Calculated properties

formula	symmetry	functional	result
LiSr2Pt4Ge3	P-4m2	r²SCAN	nearest neighbours (Pt–Ge) 2.50 Å; nearest neighbours (Li–Pt) 2.55 Å; nearest neighbours (Sr–Pt) 3.28 Å
La2CeYN4	P2/m	r²SCAN	nearest neighbours (Ce–N) 2.47 Å; nearest neighbours (Y–N) 2.48 Å; nearest neighbours (La–N) 2.63 Å
Tl2PbGeBr6	P2_1/c	r2SCAN+rVV10	nearest neighbours (Ge–Br) 2.78 Å; nearest neighbours (Pb–Br) 2.99 Å; nearest neighbours (Tl–Br) 3.27 Å
Tl5Br2Cl3	C2/m	r2SCAN+rVV10	nearest neighbours (Tl–Cl) 3.03 Å; nearest neighbours (Tl–Br) 3.30 Å
La3ScAl8	R3m	r²SCAN	nearest neighbours (Al–Al) 2.77 Å; nearest neighbours (Sc–Al) 3.26 Å; nearest neighbours (La–Al) 3.27 Å
La2Cu2In	Cmmm	r²SCAN	nearest neighbours (Cu–Cu) 2.59 Å; nearest neighbours (Cu–In) 2.95 Å; nearest neighbours (La–Cu) 3.05 Å
C16H28N6O18P4Zn2	P-1	r2SCAN+rVV10	nearest neighbours (Zn–O) 1.95 Å
Cu2InAlSeS3	P1	r²SCAN	nearest neighbours (Al–S) 2.27 Å; nearest neighbours (Cu–S) 2.29 Å; nearest neighbours (Al–Se) 2.39 Å; nearest neighbours (In–S) 2.48 Å
YBi2Cu2O4Te2	I4/mmm	r2SCAN+rVV10	nearest neighbours (Bi–O) 2.23 Å; nearest neighbours (Y–O) 2.38 Å; nearest neighbours (Cu–Te) 2.59 Å
Sr3ScZn4	P4/mmm	r²SCAN	nearest neighbours (Zn–Zn) 2.69 Å; nearest neighbours (Sc–Zn) 2.94 Å; nearest neighbours (Sr–Zn) 3.29 Å
SrRh2Sn	P6_3/mmc	r²SCAN	nearest neighbours (Rh–Sn) 2.65 Å; nearest neighbours (Sr–Rh) 3.12 Å
EuNpN3	Imma	r²SCAN	nearest neighbours (Np–N) 2.12 Å; nearest neighbours (Eu–N) 2.44 Å
Sc3Cu2Ga7	R-3m	r²SCAN	nearest neighbours (Cu–Ga) 2.47 Å; nearest neighbours (Ga–Ga) 2.55 Å; nearest neighbours (Sc–Cu) 3.03 Å; nearest neighbours (Sc–Ga) 3.03 Å
V3FePd12	P4/mmm	r²SCAN	nearest neighbours (V–Pd) 2.70 Å; nearest neighbours (Fe–Pd) 2.73 Å; nearest neighbours (Pd–Pd) 2.73 Å
Tl2TiI5Br	I4mm	r2SCAN+rVV10	nearest neighbours (Ti–Br) 2.45 Å; nearest neighbours (Ti–I) 2.70 Å; nearest neighbours (Tl–I) 3.71 Å
SrAcPt2	Amm2	r²SCAN	nearest neighbours (Pt–Pt) 2.94 Å; nearest neighbours (Ac–Pt) 3.15 Å; nearest neighbours (Sr–Pt) 3.15 Å
Rb3Y2ScTe6	C2/m	r2SCAN+rVV10	nearest neighbours (Sc–Te) 2.98 Å; nearest neighbours (Y–Te) 3.09 Å; nearest neighbours (Rb–Te) 3.58 Å
Fe2Sc3B2N3	I4/mmm	r²SCAN	nearest neighbours (B–N) 1.46 Å; nearest neighbours (Fe–B) 2.10 Å; nearest neighbours (Sc–N) 2.13 Å
InAs	P4_2/mnm	r2SCAN+rVV10	nearest neighbours (In–As) 2.61 Å
Ti10Ga6N	P-31m	r²SCAN	nearest neighbours (Ti–N) 2.14 Å; nearest neighbours (Ti–Ga) 2.63 Å; nearest neighbours (Ti–Ti) 2.64 Å
FrKPo4	P4/mmm	r2SCAN+rVV10	nearest neighbours (Po–Po) 3.31 Å; nearest neighbours (K–Po) 3.68 Å; nearest neighbours (Fr–Po) 4.03 Å
V6CN3	R3	r²SCAN	nearest neighbours (V–N) 1.96 Å; nearest neighbours (V–C) 1.98 Å
YAgCdF6	P4_2nm	r²SCAN	nearest neighbours (Y–F) 2.17 Å; nearest neighbours (Cd–F) 2.21 Å; nearest neighbours (Ag–F) 2.38 Å
TiFe2Pd6	Fmmm	r²SCAN	nearest neighbours (Fe–Pd) 2.59 Å; nearest neighbours (Ti–Pd) 2.60 Å